Task: estimate the DFT (PBE) result for ordered Ge<sub>0.5</sub>Si<sub>0.5</sub>O<sub>2</sub> (P2<sub>1</sub>, #4) (uniaxial strain ∥ [100]: +3%, transverse dimensions constant).
Answer: mean electron effective mass 0.59 electron masses

Task: estimate the PBE+D3(BJ) result for In4Ga4SSe7 (P3m1) (+0.75% biaxial strain in the (0001) plane).
Answer: mean electron effective mass 0.09 electron masses

Q: What does LDA (VWN) give for Li2BiNbO6 (R-3) (+1% biaxial strain in the (0001) plane)?
A: The mean electron effective mass is 0.76 electron masses.

Q: What does DFT (PBEsol) give for a sheet of ZrTi2S6 (remark: doubtful: the gap is so narrow that the bands may be inverted)?
A: The mean electron effective mass is 0.48 electron masses.

Task: estimate the DFT (PBE) result for Ge3 N4 (P31c, #159) (+1% axial strain in the [0001] direction).
Answer: mean electron effective mass 0.24 electron masses

Task: estimate the GLLB-SC result for SnSiTe2F2 (Pmn21).
Answer: mean electron effective mass 0.45 electron masses

Q: What does optB88-vdW give for Pt1 S4 Sn1 (P-3m1, #164)?
A: The mean electron effective mass is 0.42 electron masses.

Task: estimate the RPBE result for ferroelectric LiNbO<sub>3</sub> ((0001) in-plane biaxial strain of -0.75%) (remark: doubtful).
Answer: mean electron effective mass 1.21 electron masses

Q: What does DFT (PBE) give for In1 Na1 O4 Sn1 (Pmc2<sub>1</sub>, #26)?
A: The mean electron effective mass is 0.23 electron masses.

Task: estimate the DFT (PBE) result for Au2 O4 Pb1 (I4<sub>1</sub>/a, #88).
Answer: mean electron effective mass 1.22 electron masses

Q: What does PBE+D3(BJ) give for MgZnCl4 (C2/m) (+1.2% biaxial strain in the (100) plane)?
A: The mean electron effective mass is 0.47 electron masses.

Q: What does DFT (PBEsol) give for Ge1 Mn1 O6 Sr2 (P-3m1, #164) (at 6 GPa) (remark: not the ground state)?
A: The mean electron effective mass is 1.76 electron masses.